Computed values

* SiC (P3m1), at 1.5 GPa: PBE direction-averaged hole mass mh (harmonic mean) 0.567 mₑ; vs measured: SiC (α, P63mc) at ambient pressure: hole mass = 1 m_e (weighted average)